Simulation summary

rhombohedral nickel indium tin sulfide (Ni3InSnS2) (No. 166), neutral Sn-on-In antisite (Sn_In), 28-atom host supercell, chemical potentials taken from the elemental phases by SCAN (remark: doubtful: it includes the strain energy of another functional's geometry) → formation energy E_f 0.40 eV